{"formula": "skutterudite Os₄CeSb₁₂ (100)", "xc": "r2SCAN meta-GGA", "E_surf [J m-2]": 1.01}
{"formula": "Y2Mn2Co15", "sg": "R-3m", "case": "(12-32) surface", "xc": "r2SCAN meta-GGA", "E_surf [J m-2]": 2.20}
{"formula": "cubic ordered Ba₀.₁₂₅Ca₀.₈₇₅F₂ (331)", "sg": "No. 225", "xc": "r2SCAN meta-GGA", "E_surf [J m-2]": 0.57}
{"formula": "monoclinic Zr₈O₂N₃ (40-1)", "sg": "No. 12", "xc": "r2SCAN meta-GGA", "E_surf [J m-2]": 1.81}
{"formula": "orthorhombic MoMg₃N₄ (120)", "sg": "No. 31", "xc": "r2SCAN meta-GGA", "E_surf [J m-2]": 1.33}
{"formula": "monoclinic Hf₆BeN₄ (131)", "sg": "No. 12", "xc": "r2SCAN meta-GGA", "E_surf [J m-2]": 1.73}
{"formula": "monoclinic Al₁₁Sc₁₂SbN₂₄ (12-1)", "sg": "No. 6", "xc": "r2SCAN meta-GGA", "E_surf [J m-2]": 1.57}
{"formula": "anti-Th3P4-type Gd₄Sb₃ (110)", "xc": "r²SCAN+rVV10", "E_surf [J m-2]": 1.16}
{"formula": "orthorhombic Pd₂Te (011)", "sg": "No. 62", "xc": "r2SCAN meta-GGA", "E_surf [J m-2]": 0.46}
{"formula": "CoNi3Si8", "sg": "Pm-3m", "case": "(110) surface, no spin", "xc": "r2SCAN meta-GGA", "E_surf [J m-2]": 1.52}
{"formula": "chalcopyrite SnBeP₂ (100)", "xc": "r²SCAN+rVV10", "E_surf [J m-2]": 1.14}
{"formula": "orthorhombic Ga₃In₂As₃S₃ (010)", "sg": "No. 25", "xc": "r²SCAN+rVV10", "E_surf [J m-2]": 0.62}
{"formula": "Na2Pb(BO3)2", "sg": "R-3", "case": "(0001) surface", "xc": "r2SCAN meta-GGA", "E_surf [J m-2]": 0.40}
{"formula": "triclinic TiMn₁₆Si₁₅O₄₈ (11-1)", "sg": "No. 1", "xc": "r2SCAN meta-GGA", "E_surf [J m-2]": 0.82}
{"formula": "orthorhombic BaLi₂As (101)", "sg": "No. 59", "xc": "r²SCAN+rVV10", "E_surf [J m-2]": 0.57}
{"formula": "zeta-phase Ta₄C₃ (10-17)", "xc": "r2SCAN meta-GGA", "E_surf [J m-2]": 2.16}
{"formula": "tetragonal ordered Sc₄.₅Al₁.₅N (100)", "sg": "No. 123", "xc": "r2SCAN meta-GGA", "E_surf [J m-2]": 1.43}
{"formula": "Heusler AlZrPd₂ (331)", "sg": "No. 225", "xc": "r2SCAN meta-GGA", "E_surf [J m-2]": 1.67}
{"formula": "B82-Zr2Al", "sg": "P63/mmc", "case": "(10-10) surface", "xc": "r2SCAN meta-GGA", "E_surf [J m-2]": 1.95}
{"formula": "rhombohedral Sn₄PtRh₂ (10-14)", "sg": "No. 166", "xc": "r2SCAN meta-GGA", "E_surf [J m-2]": 1.00}
{"formula": "Aurivillius-phase SrBi2Ta2O9", "sg": "Cmc21", "case": "(110) surface", "xc": "r2SCAN meta-GGA", "E_surf [J m-2]": 1.08}
{"formula": "YZrCo7", "sg": "R-3m", "case": "(0001) surface", "xc": "r2SCAN meta-GGA", "E_surf [J m-2]": 2.21}
{"formula": "monoclinic GaCu₂Te₃ (021)", "sg": "No. 9", "xc": "r²SCAN+rVV10", "E_surf [J m-2]": 0.61}
{"formula": "cubic AlIrLi₂ (331)", "sg": "No. 216", "xc": "DFT (PBEsol)", "E_surf [J m-2]": 1.33}